Computed values

zinc-blende GeSn, neutral tin on the germanium site, supercell of 32 atoms / DFT (PBE) / mean outward displacement of first-shell atoms from the defect site 0.128 angstrom / greatest distance moved by any host atom 0.128 angstrom
WTiSe2Te2 in P-6m2, neutral Se-on-Te antisite, 24-atom cell / rev-vdW-DF2 / mean outward displacement of first-shell atoms from the defect site -0.052 angstrom / greatest distance moved by any host atom 0.054 angstrom
orthorhombic CdHg2Te5Zn2 in Imm2, neutral tellurium-site vacancy (next to 4 Zn), supercell of 30 atoms / DFT (PBEsol) / mean outward displacement of first-shell atoms from the defect site -0.065 angstrom / greatest distance moved by any host atom 1.576 angstrom
Zr3Ti4N7 in C2/m, neutral Ti vacancy (site 2 of 2), 42-atom cell / DFT (PBEsol) / mean outward displacement of first-shell atoms from the defect site 0.110 angstrom / greatest distance moved by any host atom 0.156 angstrom
monoclinic NbO5Ta in Pm, neutral oxygen-site vacancy (site 3 of 5), supercell of 28 atoms / DFT (PBE) / mean outward displacement of first-shell atoms from the defect site 0.013 angstrom / greatest distance moved by any host atom 0.211 angstrom
trigonal Cu6S5Se in P3m1, neutral sulfur-site vacancy (site 2 of 5), supercell of 36 atoms / DFT (PBEsol) / mean outward displacement of first-shell atoms from the defect site -0.561 angstrom / greatest distance moved by any host atom 1.766 angstrom
beta-AuTi3 in Pm-3n, neutral titanium-site vacancy, supercell of 32 atoms / DFT (r2SCAN) / mean outward displacement of first-shell atoms from the defect site -0.022 angstrom / greatest distance moved by any host atom 0.248 angstrom
α-yttrium trialuminide, neutral aluminum-site vacancy, supercell of 24 atoms / DFT (r2SCAN) / mean outward displacement of first-shell atoms from the defect site -0.005 angstrom / greatest distance moved by any host atom 0.047 angstrom